Simulation summary

SevenNet-0 (machine-learned potential) predicts that BiCrO3 (Pm-3m, no. 221) (remark: not the ground state) has a lowest optical phonon at the zone centre (negative if imaginary) of -186.7 cm⁻¹.
MACE-MPA-0 (machine-learned potential) predicts that Mo2W3Nb4 (P-3m1, no. 164) has a lowest optical phonon at the zone centre (negative if imaginary) of 110.2 cm⁻¹.
vdW-DF-cx predicts that Ag2SrF8 (I422, no. 97) has a lowest optical phonon at the zone centre (negative if imaginary) of 41.85 cm⁻¹.
r²SCAN predicts that CoScC2 (Amm2, no. 38) has a lowest optical phonon at the zone centre (negative if imaginary) of 216.6 cm⁻¹.
PBEsol predicts that ZrCuAl (P-62m) has a lowest optical phonon at the zone centre (negative if imaginary) of 133.0 cm⁻¹.
SevenNet-l3i5 (machine-learned potential) gives AuBiF6 (Fm-3m, no. 225) a lowest optical phonon at the zone centre (negative if imaginary) of -39.43 cm⁻¹.
PET-OMAD-S (machine-learned potential) gives LuNbN2 (P63/mmc) a lowest optical phonon at the zone centre (negative if imaginary) of 84.37 cm⁻¹.
SevenNet-0 (machine-learned potential) predicts that Cu8Ta (I4/mmm, no. 139) has a lowest optical phonon at the zone centre (negative if imaginary) of 88.12 cm⁻¹.
EAM (force field) gives Ni5Pd4Fe4 (I4/m, no. 87) a lowest optical phonon at the zone centre (negative if imaginary) of 85.77 cm⁻¹.
MACE-MPA-0 (machine-learned potential) predicts that AlCo2AgTe4 (I-42m, no. 121) (remark: not the ground state) has a lowest optical phonon at the zone centre (negative if imaginary) of 51.25 cm⁻¹.
EAM (force field) gives hexagonal close-packed Mg (biaxial ε_∥ = +1%, (0001) plane) a lowest optical phonon at the zone centre (negative if imaginary) of 144.5 cm⁻¹.
PBEsol gives LaPt2As (I-42d) a lowest optical phonon at the zone centre (negative if imaginary) of -27.73 cm⁻¹.
PBEsol gives GaNiMn2N (P4/mmm, no. 123) a lowest optical phonon at the zone centre (negative if imaginary) of 104.2 cm⁻¹.
PBEsol gives La2MgSiO6 (R-3, no. 148) a lowest optical phonon at the zone centre (negative if imaginary) of 36.46 cm⁻¹.
SevenNet-l3i5 (machine-learned potential) predicts that Mo4Cr7HfV2Ta2 (I-42m, no. 121) has a lowest optical phonon at the zone centre (negative if imaginary) of 87.50 cm⁻¹.
PET-OMat-S+D3(BJ) (machine-learned potential) gives InBiSe2Te (R-3m, no. 166) a lowest optical phonon at the zone centre (negative if imaginary) of 21.48 cm⁻¹.
MACE-MPA-0 (machine-learned potential) predicts that CoAl3 (Immm, no. 71) has a lowest optical phonon at the zone centre (negative if imaginary) of 147.6 cm⁻¹.
PET-OMAD-S (machine-learned potential) predicts that Tl2PBi (I-42d, no. 122) has a lowest optical phonon at the zone centre (negative if imaginary) of 17.59 cm⁻¹.
HSE06+D3(BJ) predicts that CH6F6N3As (R-3m, no. 166) (at a pressure of 4.5 GPa) has a lowest optical phonon at the zone centre (negative if imaginary) of 80.01 cm⁻¹.
PET-OMat-S (machine-learned potential) predicts that PdCo2PtIn2 (P3m1) has a lowest optical phonon at the zone centre (negative if imaginary) of 69.44 cm⁻¹.
PBEsol gives TaTiGe2Si2 (F222, no. 22) a lowest optical phonon at the zone centre (negative if imaginary) of 110.4 cm⁻¹.
PET-OMat-S (machine-learned potential) gives Al2Mo5C2N (R-3m, no. 166) a lowest optical phonon at the zone centre (negative if imaginary) of 57.95 cm⁻¹.
EAM (force field) predicts that Mo7Ta (P4/mmm, no. 123) has a lowest optical phonon at the zone centre (negative if imaginary) of 131.3 cm⁻¹.
PBEsol gives GaNi2W (P4/mmm, no. 123) a lowest optical phonon at the zone centre (negative if imaginary) of 126.6 cm⁻¹.
MACE-MPA-0 (machine-learned potential) predicts that ZnCrTa2 (P4/mmm, no. 123) has a lowest optical phonon at the zone centre (negative if imaginary) of 69.88 cm⁻¹.
PBEsol gives Mn2Co3Fe3 (Fmmm, no. 69) (remark: doubtful) a lowest optical phonon at the zone centre (negative if imaginary) of 137.7 cm⁻¹.
PET-OMat-S (machine-learned potential) predicts that ScMnC2 (P4/nmm) has a lowest optical phonon at the zone centre (negative if imaginary) of 121.4 cm⁻¹.
LDA gives Ta2Ni2AlIn (P-4m2) a lowest optical phonon at the zone centre (negative if imaginary) of 97.62 cm⁻¹.
SevenNet-0 (machine-learned potential) gives AlAu3Mn (P2_1/m, no. 11) a lowest optical phonon at the zone centre (negative if imaginary) of 30.52 cm⁻¹.
PET-OMAD-S (machine-learned potential) gives a sheet of ScSbSe3 a lowest optical phonon at the zone centre (negative if imaginary) of 55.01 cm⁻¹.
MACE-MPA-0 (machine-learned potential) predicts that In3GeBi (P21/m) has a lowest optical phonon at the zone centre (negative if imaginary) of 21.40 cm⁻¹.
BEEF-vdW predicts that TaW2Rh (Fm-3m) has a lowest optical phonon at the zone centre (negative if imaginary) of 111.1 cm⁻¹.